{"formula": "Ta2MoSe4Te2", "sg": "P3m1", "case": "Sb substituting for Te (site 2 of 2), 1 in 8", "xc": "rVV10", "density of states within about 0.4 eV of the Fermi level [states/eV per atom]": 0.640}
{"formula": "Cr5V", "sg": "Cmmm", "xc": "LDA (VWN)", "density of states within about 0.4 eV of the Fermi level [states/eV per atom]": 0.651}
{"formula": "ZnMn3C2", "sg": "P6_3/mmc", "case": "neutral missing Mn atom (VMn) (3-fold site), 48 atoms per supercell, pure elements as reference", "xc": "HSE06 hybrid DFT", "remark": "doubtful: it includes the strain energy of another functional's geometry", "defect formation energy [eV]": 2.32}
{"formula": "Cd3Hg4Te7", "sg": "Cm", "case": "Ag substituting for Hg (site 2 of 4), 1 in 8", "xc": "HSE06 hybrid DFT", "remark": "doubtful: it includes the strain energy of another functional's geometry", "substitution energy [eV]": 0.81}
{"formula": "AlZnNi4Hf2", "sg": "P-3m1", "xc": "HSE03", "computed band gap [eV]": 0.00}
{"formula": "Ni4PdPtFe6", "sg": "P4mm", "case": "Cu replacing Ni (CuNi) (site 3 of 4), 12.5% Cu substitution", "xc": "DFT-LDA", "remark": "doubtful: differences from other cells or methods may come from unequal k-meshes, smearings or other settings", "net spin moment of the cell [μB]": 37.1, "largest spin moment on one atom [μB]": 2.621}
{"formula": "Al4Ta2Zr", "sg": "I4/mmm", "case": "neutral missing Ta atom (VTa), 28-atom supercell", "xc": "DFT-LDA", "density of states within about 0.4 eV of the Fermi level [states/eV per atom]": 0.531}
{"formula": "Zn2Ca2Sr", "sg": "Cmmm", "case": "(100) surface plane, 6.6 Å thick film", "xc": "rev-vdW-DF2", "computed band gap [eV]": 0.00}
{"formula": "PbAu2Yb2", "sg": "P4/mbm", "case": "As replacing Pb (AsPb), 1/6 substitution", "xc": "HISS", "density of states within about 0.4 eV of the Fermi level [states/eV per atom]": 0.318}
{"formula": "InZnCa", "sg": "Pnma", "case": "Cd replacing In (CdIn), 1/8 substitution", "xc": "DFT (PBEsol)", "substitution energy [eV]": 0.29}
{"formula": "InAs", "case": "C replacing As (CAs), 1/16 substitution", "xc": "r2SCAN+rVV10", "remark": "doubtful", "substitution energy [eV]": 3.21}
{"formula": "Ca3RhIn3Ge2", "sg": "P-62m", "case": "(10-10) surface, 19.0 Å film", "xc": "r2SCAN+D3(BJ)", "surface energy [J/m²]": 1.16}